Computed values

Task: estimate the r2SCAN result for vacancy-mediated Ta diffusion in cubic hafnium carbide (Fm-3m, #225) (replacing hafnium, with a hafnium-site vacancy as its partner) (remark: this method missed its lab check).
Answer: activation energy of diffusion at a fixed vacancy concentration 6.25 eV

Task: estimate the optB86b-vdW on r2SCAN geometries result for vacancy-mediated Au diffusion in orthorhombic titanium monosilicide (Pnma, #62) (on the Ti site, paired with a V_Ti, axes b < c < a) (remark: the same calculation in r2SCAN missed its lab check).
Answer: activation energy of diffusion at a fixed vacancy concentration 2.71 eV

Q: What does optB86b-vdW on r2SCAN geometries give for vacancy-mediated Na diffusion in hexagonal niobium nitride (P-6m2, #187) (replacing niobium, with a niobium-site vacancy as its partner) (remark: the same calculation in r2SCAN missed its lab check; a structure wasn't relaxed in its final electronic state)?
A: The activation energy of diffusion at a fixed vacancy concentration is 1.94 eV.

Task: estimate the optB86b-vdW on r2SCAN geometries result for vacancy-mediated Zn diffusion in trigonal divanadium nitride (P-31m, #162) (replacing vanadium, with a vanadium-site vacancy as its partner) (remark: the same calculation in r2SCAN missed its lab check; a structure wasn't relaxed in its final electronic state).
Answer: activation energy of diffusion at a fixed vacancy concentration 2.44 eV

Q: What does RPBE on r2SCAN geometries give for vacancy-mediated Sn diffusion in cubic OsAl (Pm-3m, #221) (replacing osmium, with an osmium-site vacancy as its partner) (remark: the same calculation in r2SCAN missed its lab check; an upper bound)?
A: The activation energy of diffusion at a fixed vacancy concentration is 2.69 eV.

Q: What does optB86b-vdW on r2SCAN geometries give for vacancy-mediated Mo diffusion in tetragonal titanium trialuminide (I4/mmm, #139) (starting from Mo_Al + V_Al, lowest-energy pair with Mo moved to the Ti site) (remark: the same calculation in r2SCAN missed its lab check; a lower, disordered structure isn't counted; an upper bound)?
A: The activation energy of diffusion at a fixed vacancy concentration is 0.82 eV.

Task: estimate the optB86b-vdW on r2SCAN geometries result for V migration by the vacancy mechanism in RuSi (Pm-3m) (on Ru's site, paired with a vacancy of Ru) (remark: the same calculation in r2SCAN missed its lab check; an upper bound).
Answer: activation energy of diffusion at a fixed vacancy concentration 3.21 eV

Q: What does RPBE on r2SCAN geometries give for V migration by the vacancy mechanism in Ti2CN (I41/amd) (an ordered alloy, on Ti's site, paired with a vacancy of Ti) (remark: the same calculation in r2SCAN missed its lab check)?
A: The activation energy of diffusion at a fixed vacancy concentration is 3.80 eV.